DFT results

According to HSE06 ΔSCF on r²SCAN+rVV10 geometries, a Si atom (bonded to 2 H and 2 N, and to O of the surface) of intact adsorbed SiH2(NEt2)2 on clean (1̄11)-oriented monoclinic ZrO₂ surface (adsorbed at an areal density of 0.75/nm²) (remark: its lab check passed, but had no case like this) has an E_B(Si 2p3/2) (adsorbate-free surface E_vac = 0, calibrated to one experimental line) of 106.15 eV.
At the HSE06 ΔSCF on r²SCAN+rVV10 geometries level, a surface Si atom (bonded to 3 Si, and to N of the adsorbate; 0.4 Å below the adsorbate-free surface's top heavy atom) beside reacted SiH2(NEt2)2 (split into C4H12NSi (on Si) and C4H10N (on Si)) on bare Si(100) slab with p(2×2) dimer buckling (adsorbed at an areal density of 0.42/nm²) (remark: its lab check passed, but had no case like this; other products may be lower) shows an E_B(Si 2p3/2) (adsorbate-free surface E_vac = 0, calibrated to one experimental line) of 105.23 eV and a Si 2p3/2 binding energy shift relative to the substrate peak of 0.94 eV.
According to r²SCAN ΔSCF on r²SCAN+rVV10 geometries, a surface Si atom (bonded to 3 N, and to F of the adsorbate; 0.4 Å below the adsorbate-free surface's top heavy atom) beside intact adsorbed hexafluorobutadiene on bare β-Si₃N₄ (0001) surface (adsorbed at an areal density of 0.67/nm²) (remark: its lab check passed, but had no case like this; the surface is metastable, as it has a lower form; at best metastable, as a reacted form is lower) has an E_B(Si 2p3/2) (adsorbate-free surface E_vac = 0, calibrated to one experimental line) of 108.91 eV, a Si 2p3/2 binding energy shift relative to the substrate peak of 2.10 eV, a Si 2p3/2 XPS shift due to initial-state effects, measured from the substrate's own peak of 2.04 eV and a final-state (screening) contribution to the Si 2p3/2 binding energy shift from the substrate line of 0.06 eV.
According to r²SCAN ΔSCF on r²SCAN+rVV10 geometries, a surface Si atom (bonded to 4 Ni and Si, and to Si of the adsorbate; 0.2 Å above the adsorbate-free surface's top heavy atom) beside reacted SiMe3(NHSiMe3) (split into C3H9Si (on Si) and C3H10NSi (on Si)) on clean NiSi(010) (Pnma setting, b the shortest axis) (adsorbed at an areal density of 0.44/nm²) (remark: its lab check passed, but had no case like this; the thin slab distorts; the surface is metastable, as it has a lower form; other products may be lower) has a BE(Si 2p3/2) relative to the Fermi edge with single-line experimental calibration of 98.92 eV, a Si 2p3/2 binding energy shift relative to the substrate peak of -0.64 eV, a Si 2p3/2 XPS shift due to initial-state effects, measured from the substrate's own peak of -0.61 eV and a final-state (screening) contribution to the Si 2p3/2 binding energy shift from the substrate line of -0.03 eV.